Simulation summary

- Pd2Pt (P-3m1), +3% biaxial strain in the (0001) plane: HSE12s N(E) within ~0.2 eV of E_F 1.082 states/eV per atom, Fermi-surface average of v_F 4.288 10⁵ m/s, E_strained − E_unstrained 18.17 meV per atom, average in-plane stress (tensile positive) 6.145 GPa
- HfPtSi (P63mc): PET-OMat-S (machine-learned potential) lowest zone-center optical phonon frequency (negative if imaginary) 79.50 cm⁻¹
- Hf2N (P-3m1): DFT (PBEsol) N(E) within ~0.2 eV of E_F 0.811 states/eV per atom, Fermi-surface average of v_F 3.067 10⁵ m/s
- Hf3TaV2 (P4mm): HSE06 hybrid DFT N(E) within ~0.4 eV of E_F 0.883 states/eV per atom, ΔE_mix vs. P4/nmm Ta2V and P4/nmm Hf2V 58.34 meV per atom
- MgSr4Zn (P4/mmm): r2SCAN+SOC formation energy from the elements -0.07 eV/atom
- wurtzite-derived BeN2Si, +0.8% biaxial strain in the (001) plane: HSE06 hybrid DFT calculated minimum vertical band gap 6.708 eV
- NiPdW (Cmcm): HSE06 hybrid DFT volume 13.4 Å3/atom
- GeO4Si (Pnc2): DFT-LDA volume 8.3 Å3/atom